Calculated properties

formula & symmetry & system & theory & result \\
\hline
ThGeO$_4$ & I4$_1$/a & - & DFT (r2SCAN) & static k value 18.8 \\
ZnIn$_2$S$_4$ & P2$_1$/m & - & DFT (r2SCAN) & formation energy per atom -0.83 eV atom⁻¹ \\
Ca$_3$Sb$_2$Te$_2$S$_4$ & R-3m & - & Boltzmann equation in r2SCAN+rVV10 & average κ$_{lat}$ (r2SCAN+vdW, 300 K) 2.39 W/m·K \\
K2Sn2O3 & Pmmn & - & hybrid DFT (HSE06) & calculated min. direct gap 1.85 eV \\
Sc$_3$In$_2$Se$_4$ & P-3m1 & - & r2SCAN+rVV10, from the optical spectrum & plasma frequency ω$_p$ of the free electrons 3.31 eV \\
Nb$_3$Te$_4$ & P6$_3$/m & element: Te & r2SCAN+rVV10, harmonic & RMS displacement of Te along one axis at 298 K (r2SCAN+rVV10) 0.081 Å \\
BaAg2CuTe3 & P21/m & - & DFT (r2SCAN) & transport spin polarization (negative if minority spins dominate) 0.0 %; largest plasma energy ħω_p along any direction 4.28 eV; ρλ 56.3 10⁻¹⁶ Ω m²; resistivity–mean free path product along the most favorable axis 36.3 10⁻¹⁶ Ω m²; electron group velocity at the Fermi surface 13.31 10⁵ m/s \\
SiN & Cmc2$_1$ & - & DFT (r2SCAN) & signed distance to the hull of all other phases (positive above) 144 meV/atom \\
Tm$_3$Pt$_{13}$Al$_2$ & P4/mmm & - & a learned potential, on a structure that the potential relaxed and DFT didn't & volume after relaxation with a machine-learning interatomic potential instead of DFT 16.40 A^3/atom; MLIP formation energy (MLIP-relaxed structure, no DFT relaxation) -0.825 eV atom⁻¹; ΔE$_{MLIP}$ vs. competing phases (MLIP-relaxed, not DFT-relaxed) 145 meV/atom \\
YCuS$_2$ & P3m1 & - & r2SCAN+rVV10 & formation energy per atom -1.61 eV atom⁻¹ \\
Ni$_2$ZrSb & P6$_3$/mmc & - & DFT (r2SCAN) & mass density 8.68 g/cm3; signed distance to the hull of all other phases (positive above) 30 meV/atom; cohesive energy (E$_{coh}$) 4.97 eV atom⁻¹; DOS at the Fermi level 0.71 per eV per atom \\
WBe$_2$B$_2$ & P-3m1 & - & DFT (r2SCAN) & formation energy per atom -0.13 eV atom⁻¹ \\
H$_3$SI & P6$_3$mc & - & the Bethe-Salpeter equation (on r2SCAN's bands) & BSE binding energy of the lowest singlet exciton 0.890 eV; E(first bright exciton) − E(S$_1$) 0.000 meV; total oscillator strength per unit volume of the lowest-energy bright exciton 22.07 per nm³; f$_{osc}$ (first bright exciton, optimal polarization) 33.1 per nm³; ΔE$_{ST}$ 335.5 meV \\
Hf$_7$Zn & Cmm2 & - & DFT (r2SCAN) & V/N 21.4 A^3/atom \\
Nb$_2$O$_4$(TeO$_3$) & C2 & - & r2SCAN+D4 & mass density 5.30 g/cm3 \\
Ag$_2$ZnTeI$_2$ & P3m1 & carriers: electrons & PBEsol, with HSE06's band energies & electron mobility along the highest-mobility axis (full matrix elements) 540 cm²/Vs; μ$_n$ in the basal plane of a hexagonal, trigonal or tetragonal structure 540 cm²/Vs; c-axis electron mobility (tetragonal, trigonal or hexagonal) 430 cm²/Vs; weighted electron mobility μ(m*$_{DOS}$/m$_e$)^(3/2) 31 cm²/Vs; electron transport relaxation time τ$_e$ 47 fs; abs(S) at n$_e$ = 10¹⁸ cm⁻³ (same model) 260 μV/K \\
Zr$_2$MoPd & P4/mmm & - & anisotropic Eliashberg theory in PBEsol & T$_c$ (aniso. Eliashberg) 0.7 K \\
K$_2$Be$_2$O$_3$ & I2$_1$3 & gap: G0W0 & the Bethe-Salpeter equation (on r2SCAN's bands, from G0W0's gap) & calculated first bright exciton energy (based on the G0W0 gap) 5.16 eV \\
Zr$_2$Ir & I4/mcm & wavelength: 633, thickness: 10 & DFT (r2SCAN) & mean absorption cross section per unit volume of a small sphere in water at wavelengths from 400 to 700 nm 14.0 μm² per μm³; mean absorption cross section per unit volume of a small sphere in water at wavelengths from 700 to 1350 nm 4.6 μm² per μm³; average interband ε$_2$ from 800 to 2500 nm 49.3 \\
LaLuCd$_2$ & Fm-3m & - & DFT (r2SCAN) & V/N 27.5 A^3/atom \\
Ta$_5$AlC$_4$ & R-3m & - & DFT (r2SCAN) & formation energy per atom -0.61 eV atom⁻¹ \\
RbGeBr$_3$ & R3m & - & optB86b-vdW & mass density 3.96 g/cm3; signed distance to the hull of all other phases (positive above) 20 meV/atom \\
RbNaTa$_2$O$_6$ & R3m & - & DFT (r2SCAN) & V/N 12.8 A^3/atom \\
Sr$_2$RhIr$_4$B$_4$ & Fmmm & - & anisotropic Eliashberg theory in r2SCAN & anisotropic Migdal–Eliashberg critical temperature T$_c$ calculated with r²SCAN 10.3 K \\